DFT results

[r²SCAN] IrAl (space group #221), isolated [111] wire in vacuum, 0.96 nm in diameter,, 28 atoms/cell, cell formula Al₁₄Ir₁₄, 300 K, I ∥ wire axis (remark: not checked against measurements; magnetic here, unlike the bulk, perhaps spuriously; functionals differ widely on its moments; another spin state competes; the k-mesh may miscount a channel): ballistic conductance Gb with EF shifted by -0.2 eV = 5.43 G₀, ballistic conductance Gb with EF shifted by -0.1 eV = 5.35 G₀, ballistic conductance Gb with EF shifted by +0.1 eV = 3.76 G₀, ballistic conductance Gb with EF shifted by +0.2 eV = 4.16 G₀
[PBEsol on rescaled r²SCAN geometries] PtSi (platinum monosilicide) (space group #62), isolated [100] wire in vacuum, 0.45 nm in diameter,, 6 atoms/cell, cell formula Pt₃Si₃, 300 K, I ∥ wire axis (remark: not checked against measurements; partly reconstructed from the ideal cut; gapped, so only thermal carriers conduct and the value is very unsure): ballistic Landauer conductance = 0.0010 G₀, Sharvin conductance per unit cross section GSh/A = 0.0005 ×10¹⁵ S/m², bulk-normalized ballistic conductance per area = 0.0011, relative conductivity σ/σ_bulk (constant-τ approximation, same τ for both) = 0.0002
[RPBE on rescaled r²SCAN geometries] Ir (iridium) (space group #225), isolated [110] wire in vacuum, 0.97 nm in diameter,, 14 atoms/cell, 300 K, I ∥ wire axis (remark: not checked against measurements; functionals differ widely on its moments): ballistic conductance Gb with EF shifted by -0.2 eV = 16.2 G₀, ballistic conductance Gb with EF shifted by -0.1 eV = 17.8 G₀, ballistic conductance Gb with EF shifted by +0.1 eV = 17.4 G₀, ballistic conductance Gb with EF shifted by +0.2 eV = 15.8 G₀
[PBEsol on rescaled r²SCAN geometries] CoSi2 (space group Fm-3m), free-standing 1.32 nm diameter [110] nanowire, 41 atoms per repeat, as Co14Si27, 300 K, current along the wire (remark: not checked against measurements; functionals differ widely on its moments; its moments gain little, and may vanish with more k-points): ballistic Landauer conductance = 10.5 G₀, Sharvin conductance per unit cross section GSh/A = 0.595 ×10¹⁵ S/m², bulk-normalized ballistic conductance per area = 0.740, relative conductivity σ/σ_bulk (constant-τ approximation, same τ for both) = 0.387
[RPBE on rescaled r²SCAN geometries] Cu (copper) (space group #225), isolated [100] wire in vacuum, 0.61 nm in diameter,, 9 atoms/cell, 300 K, I ∥ wire axis (remark: not checked against measurements): ballistic Landauer conductance = 5.53 G₀, Sharvin conductance per unit cross section GSh/A = 1.41 ×10¹⁵ S/m², bulk-normalized ballistic conductance per area = 1.34, relative conductivity σ/σ_bulk (constant-τ approximation, same τ for both) = 1.12
[PBEsol + non-self-consistent spin-orbit coupling] Pt (platinum) (space group #225), isolated [100] wire in vacuum, 1.25 nm in diameter,, 32 atoms/cell, 300 K, I ∥ wire axis (remark: not checked against measurements): ballistic conductance Gb with EF shifted by -0.2 eV = 10.3 G₀, ballistic conductance Gb with EF shifted by -0.1 eV = 12.0 G₀, ballistic conductance Gb with EF shifted by +0.1 eV = 12.2 G₀, ballistic conductance Gb with EF shifted by +0.2 eV = 10.8 G₀
[r²SCAN] Nb (space group Im-3m), free-standing 1.24 nm diameter [111] nanowire, 19 atoms per repeat, 300 K, current along the wire (remark: not checked against measurements; magnetic here, unlike the bulk, perhaps spuriously; functionals differ widely on its moments): ballistic conductance Gb with EF shifted by -0.2 eV = 17.1 G₀, ballistic conductance Gb with EF shifted by -0.1 eV = 15.7 G₀, ballistic conductance Gb with EF shifted by +0.1 eV = 15.1 G₀, ballistic conductance Gb with EF shifted by +0.2 eV = 14.8 G₀
[RPBE on rescaled r²SCAN geometries] PtAl (space group #198), isolated [110] wire in vacuum, 0.46 nm in diameter,, 8 atoms/cell, cell formula Al₄Pt₄, 300 K, I ∥ wire axis (remark: not checked against measurements; partly reconstructed from the ideal cut; gapped, so only thermal carriers conduct and the value is very unsure): ballistic Landauer conductance = 0.0175 G₀, Sharvin conductance per unit cross section GSh/A = 0.0078 ×10¹⁵ S/m², bulk-normalized ballistic conductance per area = 0.0347, relative conductivity σ/σ_bulk (constant-τ approximation, same τ for both) = 0.0184
[RPBE on rescaled r²SCAN geometries] CoSi (space group P213), free-standing 1.21 nm diameter [100] nanowire, 48 atoms per repeat, as Co24Si24, 300 K, current along the wire (remark: not checked against measurements; functionals differ widely on its moments; the k-mesh may miscount a channel): ballistic conductance Gb with EF shifted by -0.2 eV = 3.19 G₀, ballistic conductance Gb with EF shifted by -0.1 eV = 3.39 G₀, ballistic conductance Gb with EF shifted by +0.1 eV = 2.72 G₀, ballistic conductance Gb with EF shifted by +0.2 eV = 2.87 G₀
[PBEsol + non-self-consistent spin-orbit coupling on rescaled r²SCAN geometries] TaP (tantalum monophosphide) (space group #109), isolated [100] wire in vacuum, 0.78 nm in diameter,, 10 atoms/cell, cell formula Ta₅P₅, 300 K, I ∥ wire axis (remark: not checked against measurements; very sensitive to the Fermi level): ballistic Landauer conductance = 2.33 G₀, Sharvin conductance per unit cross section GSh/A = 0.386 ×10¹⁵ S/m², bulk-normalized ballistic conductance per area = 10.8, relative conductivity σ/σ_bulk (constant-τ approximation, same τ for both) = 12.6
[PBEsol on rescaled r²SCAN geometries] RuSi (ruthenium monosilicide) (space group #221), isolated [100] wire in vacuum, 0.93 nm in diameter,, 16 atoms/cell, cell formula Ru₈Si₈, 300 K, I ∥ wire axis (remark: not checked against measurements; functionals differ widely on its moments; its moments gain little, and may vanish with more k-points): ballistic Landauer conductance = 7.62 G₀, Sharvin conductance per unit cross section GSh/A = 0.871 ×10¹⁵ S/m², bulk-normalized ballistic conductance per area = 1.92, relative conductivity σ/σ_bulk (constant-τ approximation, same τ for both) = 0.802
[PBEsol on rescaled r²SCAN geometries] W (wolfram) (space group #229), isolated [110] wire in vacuum, 0.43 nm in diameter,, 4 atoms/cell, 300 K, I ∥ wire axis (remark: not checked against measurements): ballistic Landauer conductance = 3.02 G₀, Sharvin conductance per unit cross section GSh/A = 1.66 ×10¹⁵ S/m², bulk-normalized ballistic conductance per area = 1.83, relative conductivity σ/σ_bulk (constant-τ approximation, same τ for both) = 1.22
[RPBE on rescaled r²SCAN geometries] RhAl (rhodium aluminide) (space group #221), isolated [111] wire in vacuum, 0.44 nm in diameter,, 6 atoms/cell, cell formula Al₃Rh₃, 300 K, I ∥ wire axis (remark: not checked against measurements; its moments gain little, and may vanish with more k-points): ballistic conductance Gb with EF shifted by -0.2 eV = 1.37 G₀, ballistic conductance Gb with EF shifted by -0.1 eV = 1.63 G₀, ballistic conductance Gb with EF shifted by +0.1 eV = 1.91 G₀, ballistic conductance Gb with EF shifted by +0.2 eV = 2.00 G₀
[RPBE on rescaled PBEsol geometries] Co (cobalt metal) (space group #194), isolated [2-1-10] wire in vacuum, 0.98 nm in diameter,, 18 atoms/cell, 300 K, I ∥ wire axis (remark: not checked against measurements; a lower magnetic state may have been missed): ballistic conductance Gb with EF shifted by -0.2 eV = 12.1 G₀, ballistic conductance Gb with EF shifted by -0.1 eV = 13.4 G₀, ballistic conductance Gb with EF shifted by +0.1 eV = 14.1 G₀, ballistic conductance Gb with EF shifted by +0.2 eV = 14.1 G₀
[PBEsol + non-self-consistent spin-orbit coupling on rescaled r²SCAN geometries] Ru (elemental ruthenium) (space group #194), isolated [2-1-10] wire in vacuum, 0.8 nm in diameter,, 10 atoms/cell, 300 K, I ∥ wire axis (remark: not checked against measurements; functionals differ widely on its moments): ballistic Landauer conductance = 9.05 G₀, Sharvin conductance per unit cross section GSh/A = 1.42 ×10¹⁵ S/m², bulk-normalized ballistic conductance per area = 0.972, relative conductivity σ/σ_bulk (constant-τ approximation, same τ for both) = 0.482
[PBEsol on rescaled r²SCAN geometries] NbAs (niobium monoarsenide) (space group #109), isolated [110] wire in vacuum, 0.61 nm in diameter,, 8 atoms/cell, cell formula Nb₄As₄, 300 K, I ∥ wire axis (remark: not checked against measurements; partly reconstructed from the ideal cut): ballistic Landauer conductance = 3.00 G₀, Sharvin conductance per unit cross section GSh/A = 0.818 ×10¹⁵ S/m², bulk-normalized ballistic conductance per area = 13.3, relative conductivity σ/σ_bulk (constant-τ approximation, same τ for both) = 24.7